{"compound": "C15 TaV2", "space_group": "Fd-3m", "system": "(210) surface", "method": "LDA", "WF [eV]": 4.08}